First-principles data

crystal, space group, case, functional, remark, specific surface energy [J/m^2], experiment
alpha-cristobalite SiO2, -, "(001) slab, d_slab = 15.5 Å", r2SCAN, doubtful: it includes the strain energy of another functional's geometry, 2.3, SiO2 (phase not stated): mean surface energy = 0.307 J/m² (silica)
tetragonal RuIrGeSi, "P4mm, tetragonal", "(110) slab, d_slab = 10.3 Å", r2SCAN, -, 1.2, -
tetragonal IrCoNiSi6, "I4mm, tetragonal", "(100) slab, d_slab = 5.8 Å", SevenNet-l3i5 (machine-learned potential), -, 1.4, -
tetragonal ordered In0.8Ga0.2Bi, "I-4m2, tetragonal", "(100) slab, d_slab = 7.2 Å", r2SCAN, doubtful: it includes the strain energy of another functional's geometry, 0.4, -
tetragonal Ta2Si, "I4/mcm, tetragonal", "(101) slab, d_slab = 5.9 Å", SevenNet-0 (machine-learned potential), -, 2.4, -
orthorhombic ordered W0.6Mo0.4, "Fmmm, orthorhombic", "(010) slab, d_slab = 6.7 Å", PBE, -, 3.2, -
trigonal HfTiTaN3, "P3m1, trigonal", "(11-20) slab, d_slab = 6.1 Å", PET-OMAD-S (machine-learned potential), -, 2.6, -
trigonal Te, -, "(0001) slab, d_slab = 7.9 Å", PBE+D3(BJ), doubtful: it includes the strain energy of another functional's geometry, 0.8, -
TaW, Cmmm, "(010) surface, 4.6 Å film", EAM (force field), -, 2.2, -
orthorhombic ordered Ta0.5Nb0.5P, "Imm2, orthorhombic", "(100) slab, d_slab = 10.0 Å", PBEsol, -, 3.0, -
tetragonal KLaHf2O6, "I-42m, tetragonal", "(100) slab, d_slab = 5.7 Å", PBEsol, -, 1.0, -
TaRe, Cmmm, "(100) surface, 9.4 Å film", PBE, doubtful: it includes the strain energy of another functional's geometry, 3.5, -
rhombohedral BePdF6, "R-3, rhombohedral", "(11-20) slab, d_slab = 9.6 Å", LDA, doubtful: it includes the strain energy of another functional's geometry, 1.1, -
EuTe, Fm-3m, "(001) surface, 15.9 Å film", MACE-MPA-0 (machine-learned potential), -, 0.3, -
4H-ZnS, P63mc, "(11-20) surface, 3.8 Å film", PET-MAD-S 1.6+D3(BJ) (machine-learned potential), -, 0.6, -
trigonal ordered Cd0.5Zn0.5O, "P3m1, trigonal", "(11-20) slab, d_slab = 5.1 Å", LDA, doubtful: it includes the strain energy of another functional's geometry, 1.2, -
trigonal PtCrSb2, "P-3m1, trigonal", "(10-10) slab, d_slab = 7.1 Å", PBE, doubtful: it includes the strain energy of another functional's geometry, 0.7, -
h-MgO, P63/mmc, "(10-10) surface, 18.1 Å film", rigid-ion Morse (force field), -, 1.1, MgO (Fm-3m): mean surface energy = 1 J/m² (298 K)
rhombohedral Al4P2AsSb, "R3m, rhombohedral", "(11-20) slab, d_slab = 6.0 Å", r2SCAN+rVV10, -, 1.0, -
LaTiGe2, Cmcm, "(001) surface, 6.2 Å film", PBEsol, -, 1.5, -
orthorhombic TaVP2, "Imm2, orthorhombic", "(010) slab, d_slab = 4.9 Å", PBE, -, 2.7, -
rock-salt TiN, "Fm-3m, cubic", "(110) slab, d_slab = 10.4 Å", PBE, doubtful: it includes the strain energy of another functional's geometry, 2.7, -
monoclinic ordered Zr0.4Ti0.6N, "C2/m, monoclinic", "(100) slab, d_slab = 4.5 Å", PBE, -, 2.6, -
NaCl-type YAs, -, "(001) slab, d_slab = 17.5 Å", PBE, -, 0.7, -
fluorite-type NiSi2, -, "(110) slab, d_slab = 3.8 Å", LDA, doubtful: it includes the strain energy of another functional's geometry, 1.7, -
roquesite (CuInS2), -, "(110) slab, d_slab = 7.9 Å", PBEsol, doubtful: it includes the strain energy of another functional's geometry, 0.5, -
AgSe, F-43m, "(110) surface, 8.4 Å film", MACE-MPA-0 (machine-learned potential), -, 0.2, -
CrMo3C2N2, P-6m2, "(11-20) surface, 5.6 Å film", SevenNet-l3i5 (machine-learned potential), -, 2.3, -
cubic Au, "Fm-3m, cubic", "(110) slab, d_slab = 5.7 Å", LDA, -, 1.4, Au (Fm-3m): mean surface energy = 1.4 J/m² (solid-vapor)
WSn2, P6222, "(0001) surface, 12.5 Å film", WC, doubtful: it includes the strain energy of another functional's geometry, 1.0, -
orthorhombic CoFe, "Imma, orthorhombic", "(001) slab, d_slab = 11.9 Å", PBEsol, -, 2.6, -
monoclinic BaSrCuO3, "C2/m, monoclinic", "(100) slab, d_slab = 19.5 Å", MACE-MPA-0 (machine-learned potential), -, 0.4, -